Simulation summary

r2SCAN+rVV10 run on Ca2Bi2P3O12Cl in No. 1 finished: formation energy = -2.47 eV/atom
DFT (r2SCAN) run on BeZnLi4O4 in No. 121 finished: formation energy = -1.93 eV/atom
DFT (r2SCAN) run on Mn23Si6 in No. 225 finished: formation energy = -0.03 eV/atom
DFT (r2SCAN) run on MoCrP2 in P-6m2 finished: formation energy = -0.55 eV/atom